Simulation summary

crystal	space group	case	method	remark	result
fluorinated w-ZnO(101̄0), 11.9 F nm⁻²	-	surface Zn atom (bonded to O and 2 F, and to O of the adsorbate; 0.3 Å below the adsorbate-free surface's top heavy atom) beside intact adsorbed acetylacetone (enol), at a coverage of 0.75/nm²	HSE06 ΔSCF on r2SCAN+rVV10 geometries	its lab check passed, but had no case like this; the surface is metastable, as it has a lower form; at best metastable, as a reacted form is lower; a bond of the surface opens	Zn 2p3/2 binding energy shift relative to the substrate peak 0.60 eV
(Li, Zr) co-doped layered hexagonal GaN with 8.33% Li and 16.7% Zr on the cation sites, layers held flat	-	stress-free, Ga₃₆Zr₈Li₄N₄₈ SQS supercell, one configuration	GGA-PBEsol	the same calculation in HSE06 missed its lab check	calculated bandgap energy (counting any defect levels) 1.0 eV
amorphous mixed oxide of indium, gallium and zinc in the atomic proportions 1:3:6	-	Ga atom (bonded to 4 O; 3.90 Å from the defect) at an O vacancy (charge 0; the missing O was bonded to 1 Ga and 3 Zn; nearest metals Zn at 1.5 Å, Ga at 2.2 Å, Zn at 2.4 Å, Zn at 2.6 Å and Ga at 3.1 Å)	r²SCAN	such values missed their lab check; a learned potential made the glass; it may ionize in a larger cell	⁷¹Ga QCC (C_Q) 11.5 MHz; asymmetry parameter η of the electric field gradient tensor 0.51
H₃PO₄-mediated hydrolytic cleavage of the Si–Si bond of the silicon model cluster SiH₂F-SiH₃ in water	-	explicit solvation by 3 further H2O, 1 mol dm⁻³ etchant, by an associative mechanism	ωB97M-V/SMD//B3LYP-D4	this method missed its lab check; the change with temperature is unreliable; the vibrations don't confirm a saddle	largest free energy barrier at 80 °C measured from the reactants or any preceding minimum 113.7 kJ mol⁻¹; log10(k_Eyring/s⁻¹) per bond at 80 °C with 1 mol/L etchant -3.9; largest free energy barrier at 160 °C measured from the reactants or any preceding minimum 128.3 kJ mol⁻¹; log10(k_Eyring/s⁻¹) per bond at 160 °C with 1 mol/L etchant -2.5
the aqueous cleavage of the Si-N bond of Si(NH2)3-NH2 (a cluster model of silicon nitride) by OH⁻	-	1 further explicit water, etchant at 1 mol/L, associative path	LC-ωPBE-D3(BJ)/SMD//B3LYP-D4	this method missed its lab check; a structure keeps a stray imaginary mode; with so few waters the separated reactants lie too high, so the etchant seems too reactive	Gibbs free energy of the reactant complex relative to the separated reactants at 25 °C 23.4 kJ mol⁻¹
Si vacancy in the terminating Si layer of C40 NbSi₂(101̄1)	-	as-cleaved surface cell kept, top atoms shifted to the lowest minimum found	GGA-PBEsol	not checked against measurements; this form of the face wouldn't be stable in equilibrium	E_f,eff (300 °C, stoichiometric bulk reference) 0.35 eV
CH3CH(CH3)OH adsorbed on Ir(111) precovered with 1.9 (EtCp) per nm²	-	1.61 nm² cell	rev-vdW-DF2	-	longest C-C bond length in the adsorbate 1.52 Å; C–O bond length in the adsorbate 1.46 Å
the gas-phase oxidative addition Ir(hfac)(CO) + CH3OH → IrH(CH3O)(hfac)(CO)	-	hfac: hexafluoroacetylacetonate	PBE0-D3(BJ)//ωB97X-D3(BJ)	the same calculation in ωB97M-V missed its lab check on transition metals' reaction enthalpies	ΔH_rxn at 298 K -125.1 kJ mol⁻¹
rutile SnO2	P42/mnm	Pt on Sn's site	DD-RSH-CAM	-	maximum stable charge state 2 e; lowest stable charge state 0.00 e
W(C₂HF₆P)(CO)₅ (solid, SMILES for C₂HF₆P: FC(F)(F)PC(F)(F)F)	-	crystalline molecular solid, P1̄ symmetry, primitive-cell Z = 2	r2SCAN+rVV10//rev-vdW-DF2	the same calculation in rev-vdW-DF2 missed its lab check on differences between like compounds; melting and decomposition are ignored; a very soft mode may overstate the entropy and pressure	log₁₀[p_vap(25 °C)/Pa] 0.8
zinc-blende indium monophosphide	-	N–vacancy defect pair (NP–VIn), spin-1/2 center with charge -2, near-Cs symmetry	r2SCAN on HSE06 geometries	-	total indium spin population 0.03 electrons; total nitrogen spin population 0.01 electrons; total phosphorus spin population 0.96 electrons
O vacancy near the interface of SiO₂ on strain-relaxed Si₀.₅Ge₀.₅(001)	-	0.0 angstroms inside the SiO₂ (amorphous) from interface 1	HSE06	one site in one model; shallow levels aren't counted	stable charge state across the Si₀.₅Ge₀.₅ band gap 0.00 e
amorphous ternary oxide containing indium and gallium in a mole ratio of 2 to 1	-	nearest metal to an H on metal at an O vacancy holding one H (charge +1)	HSE06 ΔSCF on r2SCAN geometries	not checked against measurements; a learned potential made the glass; without the cell's charged background, about 0.2 eV higher per unit of positive charge; some sites include a lasting rearrangement of the glass	average In 3d binding energy shift for 10 sites occupied by In, with respect to the In average in the defect-free film 0.19 eV; min. ΔBE(In 3d) (10 In sites, vs. mean In BE of the defect-free film) -0.35 eV; In 3d BE shift vs. the defect-free film's In mean (highest of 10 sites occupied by In) 0.55 eV; ΔEB(In 3d) averaged over the 3 sites with a first coordination shell of 4 O and 1 H, measured from the mean In value in the film without defects 0.20 eV; ΔEB(In 3d) averaged over the 5 sites with a first coordination shell of 5 O and 1 H, measured from the mean In value in the film without defects 0.27 eV
ZB gallium monoarsenide	-	interstitial Ti atom (Tiᵢ), defect charge +1, spin moment 3 μB, phonon-electron scattering not included	HSE06 (partly with r2SCAN force constants) + T-matrix and Boltzmann transport	the same calculation in r2SCAN missed its lab check on dopants that give free carriers; the defect's scattering is probably a little low; leaves out scattering by the defect's spin or reorientation	κ_lat(300 K) at a defect concentration of 1×10¹⁷ cm⁻³ 46.2 W m-1 K-1; κph (T = 300 K, n_def = 1 × 10¹⁸ cm⁻³) 45.9 W m-1 K-1; phononic thermal conductivity at 300 K with 1 × 10¹⁹ defects per cubic centimetre 43.3 W m-1 K-1; lattice thermal conductivity at 300 K for a defect concentration of 1 × 10²⁰ cm⁻³ 30.9 W m-1 K-1; lattice thermal conductivity at 300 K for a defect concentration of 1 × 10²¹ cm⁻³ 14.3 W m-1 K-1
amorphous In-Zn oxide (In:Zn = 5:1)	-	Zn atom (bonded to 5 O; 3.25 Å from the defect) at an O vacancy (charge +2; the missing O was bonded to 4 In; nearest metals In at 1.8 Å, In at 2.4 Å, In at 2.9 Å, In at 3.0 Å and Zn at 3.2 Å)	LAK on r2SCAN geometries	such values missed their lab check; a learned potential made the glass	electric quadrupole interaction constant C_Q(⁶⁷Zn) 19.2 MHz
(101) surface of ZnF₂	-	reaction ZnCl2* → Zn vacancy + ZnCl2(g) at a top Zn atom (originally bonded to 5 F), in-plane supercell area: 1.32 nm2	r2SCAN+rVV10	not checked against measurements; a state may be metastable	desorption energy of the etching product 3.08 eV
amorphous ternary oxide containing indium and gallium in a mole ratio of 1 to 5	-	O atom (bonded to 3 Ga; 3.31 Å from the defect) at an O vacancy with one H 3.0 Å away (charge -1; as H on metal; the missing O was bonded to 3 Ga; the metals nearest to the vacant site are Ga at 1.4 Å, Ga at 1.7 Å, Ga at 2.2 Å, Ga at 3.5 Å and Ga at 3.5 Å)	HSE06 on r2SCAN geometries	such values missed their lab check; a learned potential made the glass; metals trap two of the electrons, and in HSE06 such forms are almost never as stable as charge +1; includes a lasting rearrangement of the glass	¹⁷O quadrupole coupling constant (C_Q) 6.30 MHz
unpassivated monoclinic HfO₂(1̄11) surface	-	reaction CCTBA → CO* + C11H10Co2O5* (dissociative adsorption), 1.31 nm² simulation cell	rev-vdW-DF2//r2SCAN+rVV10	r2SCAN+rVV10 missed its lab check on barriers; a higher saddle may lie on the way; a lower path may exist; a more strongly bound state lies off this path	activation energy with respect to the adsorbed reactant 2.57 eV; overall reaction barrier, maximum energy rise from any state to a subsequent state 2.57 eV
single Mo adatom on the Al_0.75Pd_0.25 top layer of Al(111)	-	-	transition-state theory on RPBE with r2SCAN+rVV10's prefactor	not checked against measurements; the adatom is partly embedded, or the surface buckles under it; functionals disagree on its spin; the added element's arrangement is assumed	site-to-site jump frequency per path along the easiest direction at 25 °C 0.0034 s⁻¹; site-to-site jump frequency per path along the easiest direction at 100 °C 3.8 s⁻¹; site-to-site jump frequency per path along the easiest direction at 250 °C 12000 s⁻¹; site-to-site jump frequency per path along the easiest direction at 400 °C 990000 s⁻¹
one Se atom on free-standing graphene with a Stone-Wales defect	-	at the point of landing	r2SCAN+rVV10	bonds of the sheet break open; new bonds form within the sheet; the atom heals the defect	separation from the middle plane of the host sheet 3.08 Å; atoms-in-molecules (Bader) charge of the selenium atom -0.06 e; PAW-sphere magnetic moment of Se 1.07 μB; nearest-neighbour Se(guest)–C(sheet) separation 3.15 Å; largest atomic shift in the 2D host lattice 0.97 Å; total magnetic moment μ_tot (spin contribution) 2 μB
tetragonal strontium titanium trioxide	I4/mcm	Co incorporated on the Ti sublattice (CoTi), total spin moment of 1 μB in the 0 charge state and 2 μB in the -1 charge state, with a metastable structure in the -1 charge state	r²SCAN	the spin is unsure; a lower electronic state was found; depends on the cell's size; may include a distortion of the host itself	generalized coordinate change ΔQ, charge states 0/-1 2.77 amu^½ Å; largest atom displacement on changing charge state, 0/-1 0.17 Å
elemental ruthenium (Ru)	Fm3̄m	(110) equi-biaxial tensile straining with free Poisson relaxation perpendicular to the plane	r²SCAN	-	true stress averaged over the two in-plane directions at ε_biax = 0.8% 5.45 GPa; true stress averaged over the two in-plane directions at ε_biax = 2% 12.9 GPa
wurtzite AlN	P63mc	B on Al's site next to Zr on Al's site, charge +1, C1 symmetry, local vibrational mode: the 2nd highest of 3 found about its light atoms, mostly of atoms other than the defect's B, in a phonon gap	HSE06 at r2SCAN's lattice	its lab check passed, but had no case like this; the structure may be metastable in r2SCAN; the defect has a further local mode, which wasn't calculated	vibrational frequency in the harmonic approximation 602 cm^-1
dissociation of adsorbed Si₃H₈ into adsorbed SiH₃SiH₂SiH₂ and adsorbed H on the Si-terminated (011) surface of IrSi (b < a < c setting) precovered with 5.1 F per nm²	-	periodic surface cell of 1.57 square nanometres	harmonic transition-state theory on optB88-vdW//rev-vdW-DF2	the same calculation in rev-vdW-DF2 missed its lab check on clean surfaces' barriers; any barrier to entering the layer is left out	log₁₀ of the reaction probability per gas-surface collision at 300 °C, without blocking by the layer 0.0
an O vacancy near the interface of HfO2 on GaN(0001)	-	1.5 Å into the amorphous HfO2 from interface 2, the N face, (000-1), of GaN against HfO2, total charge +1, reaction: H in the O vacancy → the vacancy + H on a nearby anion	HSE06 + transition-state theory with a kT/h prefactor	one path at one site in one model; not checked against measurements	log₁₀ of the forward reaction rate (s⁻¹) including zero-point energy at 125 °C -10.9; log₁₀ of the forward reaction rate (s⁻¹) including zero-point energy at 400 °C -1.0; log10 of the backward rate constant in s⁻¹, including ZPE correction, at 125 °C 9.1; log10 of the backward rate constant in s⁻¹, including ZPE correction, at 400 °C 10.9
amorphous ternary oxide containing gallium and zinc in a mole ratio of 1 to 5	-	Zn atom (bonded to 4 O at 1.94 to 2.01 Å), pristine, quenched model 3	HSE06 on r2SCAN geometries	such values missed their lab check; a learned potential made the glass	electric quadrupole interaction constant C_Q(⁶⁷Zn) -9.7 MHz
GaF3(01-12) at its fivefold site	-	ligand transfer F* + SiCl3(CH3) → Cl* + SiFCl2(CH3), which hands Cl to a top Ga atom (originally bonded to 5 F), 2.01 nm² cell	HSE06-D3(BJ)//r2SCAN+rVV10	not checked against measurements; the ligand ends on another atom	reaction energy from the most stable bound state found to the separated products 0.74 eV
clean β-Ga₂O₃(010) surface	-	Cl atom (in CH3AlCl; bonded to Al, and to Ga of the surface) of reacted AlMe2Cl (split into CH3AlCl (on Ga and O) and CH3 (on Ga)), at a coverage of 0.73/nm²	r2SCAN on r2SCAN+rVV10 geometries	the surface is metastable, as it has a lower form; other products may be lower	Bader charge on Cl in the ground state -0.72 e; q_Bader(Cl) with the core hole (hole charge included) 0.01 e; adsorbate Bader electron gain in the core-hole state (overstates charge transfer) 0.22
organosilicate glass (SiCOH) with CH2 as a quarter of its bridges (modelled as Si32C16O48H32)	-	reaction Si-O + CH3OH → Si-OCH3 + H-O of one molecule with one Si-O bond, at one 1.64 Å bond picked for a low transition state, with the attacked Si bonded to 3 O and 1 C, and the leaving O to 2 Si at an angle of 131° to the bond	PBE0-D3(BJ) on r2SCAN+rVV10 geometries	the glass is a bond-switching model; the highest of 2 saddles	calculated Eg(Γ) at the transition state 7.23 eV
amorphous In-Ga-Zn oxide (In:Ga:Zn = 1:2:1)	-	O atom (bonded to 1 In, 1 Ga and 2 Zn; 3.74 Å from the defect) at an O vacancy (charge 0; the missing O was bonded to 1 In and 2 Zn; nearest metals Zn at 1.6 Å, In at 1.6 Å, Zn at 1.9 Å, Ga at 3.4 Å and Ga at 3.6 Å)	HSE06 on r2SCAN geometries	such values missed their lab check; a learned potential made the glass	¹⁷O quadrupole coupling constant (C_Q) 1.08 MHz
adsorbate-free Co(0001)	-	B atom (in B2H5; bonded to 4 H and B) of the adsorbed product of the step B2H6 → H* + B2H5* (B2H6 dissociates at its B-H bond), at a coverage of 1.19/nm²	PBEsol ΔSCF on r2SCAN+rVV10 geometries	its lab check passed, but had no case like this; the product may have lower forms	B 1s binding energy (referenced to the Fermi level, calibrated to one measured line) 188.72 eV
Mn dopant on the Zn sublattice at the (213̄0)-plane 180° domain wall in wurtzite ZnO	-	an IDB* broken by a kink at every 2.5 cells, which steps forward by shifting these kinks along, carrying one defect of charge 0 on every 89 Å² of wall	LDA on r2SCAN+rVV10 geometries	not checked against measurements	energy of attraction between the defect and the domain wall (negative if they repel) 0.019 eV; abs(ΔE) between the two domains 0.000 eV